* AuAg$_{2}$AsSe$_{4}$ (I-4, #82): r2SCAN+rVV10 V/N 25.5 Å³/atom
* Ta$_{2}$CrMg$_{2}$O$_{8}$ (P-1, #2): r2SCAN+U maximum spin moment within an atomic sphere 3.07 μ_B
* Au$_{2}$Pt (P-3m1, #164): r²SCAN plasma frequency 7.06 eV, square root of the mean-square Fermi velocity 8.87 ×10⁵ m/s, product of electrical resistivity ρ and carrier mean free path λ 9.04 ×10⁻¹⁶ Ω m², lowest free-carrier plasma energy 6.68 eV, max. plasma freq. 7.25 eV, electrical resistivity times electron mean free path (ρ·λ) for transport along the best axis 8.16 ×10⁻¹⁶ Ω m²
* AgMgCl4 (P21/c): HSE computed direct gap E$_{g}$^dir 1.53 eV